Simulation summary

When interstitial hydrogen near the interface between amorphous Al₂O₃ and the underlying amorphous Si₃N₄ (on the a-Al₂O₃ side, 0.5 Å from interface 2, bonds: 1 O at charge +1, 2 Al at charge -1) is calculated with HSE06 (remark: one site in one model; the H stays a proton, with its electrons on the stack's own atoms; this method missed its lab check), the isotropic Al-27 hyperfine coupling constant of the atom with the largest spin density, charge state 0 is 1000.0 MHz.

We ran transition-state theory on r²SCAN+rVV10 on one He atom in a-CaMgSi₂O₆ (at one cell's bottleneck, in a ring of 2 Mg, 3 Si and 5 O atoms, centred 1.86 Å from the nearest atom of the undisturbed glass, closest contact He to O 2.12 Å) (remark: not checked against measurements; a learned potential made the glass; uncertain by an order of magnitude or more; a real film may be far more permeable) and found that its log10 P at 25 °C for that cell (dilute-gas permeability P in mol/(m·s·Pa)) is -31.9, its log10 P at 200 °C for that cell (dilute-gas permeability P in mol/(m·s·Pa)) is -25.1, its log10 P at 400 °C for that cell (dilute-gas permeability P in mol/(m·s·Pa)) is -21.6 and its log10 P at 900 °C for that cell (dilute-gas permeability P in mol/(m·s·Pa)) is -18.1.

We ran r²SCAN ΔSCF on Sn on In's site next to a vacancy of In in zinc-blende InP (space group F-43m) (charge -2, atom: P with 3 In at 2.52 to 2.53 Å, 2.2 Å from the defect) (remark: such values missed their lab check, which had only other elements; one k-point can split like atoms by about 0.3 eV) and found that its ΔEB(P 2p) relative to the perfect crystal is -1.05 eV, its initial-state component of the phosphorus 2p XPS chemical shift, referenced to the defect-free host is -1.01 eV and its screening contribution to the P 2p binding-energy shift with respect to the pristine crystal is -0.04 eV.

When 3C-SiC (F-43m) containing 1.5×10²¹ cm⁻³ of substitutional Mg_C (3.12% of the C sublattice) (regular array of uncharged dopant atoms, r2SCAN-optimized cell of the undoped host, site point group 3m, spin-orbit effects omitted) is calculated with TASK on r²SCAN geometries (remark: not checked against measurements; another form is close in energy, and other methods may prefer it; one dopant per cell can't show mixed charge states), the no. of free carriers per dopant (host conduction or valence band) is 0.00.

When a Co atom occupying a Si lattice site in 3C-carborundum (space group F4̄3m) (total magnetic moment 3 μB for q = 0 and 4 μB for q = -1, metastable configuration at q = 0) is calculated with HISS (remark: the spin is unsure; this method missed its lab check), the (0/-) thermodynamic transition level above the valence band edge is 1.08 eV and the (0/-) thermodynamic transition level below the conduction band edge is 1.67 eV.

When the Mo(111) slab with a single S-for-Mo substitution at 2.5 Å depth is calculated with rev-vdW-DF2 (remark: this method missed its lab check on pure metals), the S_Mo defect formation energy with chemical potentials from gas-phase H₂S minus H₂ for S and the elemental solid for Mo is 1.24 eV and the ΔE_seg (this site minus the equivalent site at 5.2 Å depth) is -0.02 eV.

We ran r²SCAN+rVV10//rev-vdW-DF2 on the reaction Rh(hfac)(CO)2(g) + 17/2 H2(g) → Rh(s) + 4 CO(g) + 3 CH4(g) + 6 HF(g) (hfac: hexafluoroacetylacetonate) (remark: this method missed its lab check, putting depositions too far uphill) and found that its reaction energy (electronic) is -3.13 eV, its reaction free energy at 200 °C with each gas at 1 bar is -5.60 eV, its reaction free energy at 300 °C with each gas at 1 bar is -6.29 eV and its reaction free energy at 400 °C with each gas at 1 bar is -6.96 eV.

When the reaction Ir(MeCp)(cod)* → Ir(cod)* + (MeCp)* on Ir(211) precovered with 1.1 (MeCp) per nm² (1.82 nm² cell, cod: 1,5-cyclooctadiene) is calculated with r²SCAN+rVV10//rev-vdW-DF2 (remark: the same calculation in rev-vdW-DF2 missed its lab check on clean surfaces' barriers), the saddle-point energy with respect to the gaseous reactant is -4.27 eV.